Simulation summary

When the neutral Cs vacancy in Os2CsO6 (space group I41/amd) (periodic cell with 36 atoms) is calculated with PBE (remark: doubtful: the average over energy may be far from the value at the Fermi level itself, and can even change the other way), the D(E) averaged from about 0.4 eV below to about 0.4 eV above EF is 0.612 states/eV per atom.

We ran GFN1-xTB (tight binding) on WMoNbS6 (space group P1) and found that its D(E) averaged from about 0.4 eV below to about 0.4 eV above EF is 0.494 states/eV per atom, its VRH shear modulus G is 25.63 GPa, its isotropic Young's modulus in the Voigt–Reuss–Hill (VRH) scheme is 66.05 GPa, its frequency of the highest optical mode at Γ in the computed cell is 394.7 cm^-1, its enthalpy of mixing ΔH_mix from the Cm end members NbW2S6 and NbMo2S6 is -3.336 meV atom⁻¹ and its Poisson's ratio (Voigt–Reuss–Hill average) is 0.288.

We ran LDA on S on the N site in theta-TaN (space group P-6m2) (1 in every 18 substituted) and found that its D(E) averaged from about 0.4 eV below to about 0.4 eV above EF is 0.081 states/eV per atom.

When a neutral native Pd interstitial in CdPd2La2 (space group P4/mbm) (periodic cell with 30 atoms) is calculated with r2SCAN, the D(E) averaged from about 0.4 eV below to about 0.4 eV above EF is 0.571 states/eV per atom.